First-principles data

[TASK] Ge3 La4 (space group I4̄3d, no. 220): computed direct–fundamental bandgap difference (TASK) = 0.00 eV
[DFT-r2SCAN] Ru3 Si1 V2 (space group Cmmm, no. 65): computed VBM–CBM gap = 0.00 eV
[DFT-HSE06] Cl2 Li5 P1 Se4 (space group Cm, no. 8): computed minimum direct energy gap = 3.07 eV
[anisotropic Eliashberg theory in PBEsol] Sr2Ag5Al5 (space group Pmmm): superconducting transition temperature from anisotropic Eliashberg theory = 0.4 K